First-principles data

wurtzite MgSe (space group P6$_3$mc, no. 186), Co$_\text{Mg}$ defect, 1 in 24 by hybrid DFT (HSE06) -> computed widest DOS gap near the Fermi level E$_F$ 3.537 eV, computed ε(lowest unoccupied) − ε(highest occupied) 3.537 eV, M$_{tot}$ per cell 3 μB, largest single-site spin moment (m$_{max}$) 2.640 μB; vs measured: undoped MgSe (zinc blende, F-43m): band gap 4.05 eV (300 K)
BaTe (space group Pm-3m), neutral Te interstitial, 32-atom cell by TASK -> computed widest DOS gap near the Fermi level E$_F$ 1.454 eV, computed ε(lowest unoccupied) − ε(highest occupied) 1.454 eV
ordered Hg$_{0.2}$Zn$_{0.8}$S$_{0.6}$Se$_{0.4}$ (space group Imm2, no. 44) by hybrid DFT (HSE06) -> computed widest DOS gap near the Fermi level E$_F$ 2.032 eV, computed ε(lowest unoccupied) − ε(highest occupied) 2.032 eV
Al$_4$O$_{11}$Y$_4$ (space group Pm, no. 6), neutral Vac$_\text{Al}$ defect (5-fold site), 38-atom cell by hybrid DFT (HSE06) -> computed widest DOS gap near the Fermi level E$_F$ 2.516 eV, computed ε(lowest unoccupied) − ε(highest occupied) 1.787 eV, M$_{tot}$ per cell 1 μB, largest single-site spin moment (m$_{max}$) 0.036 μB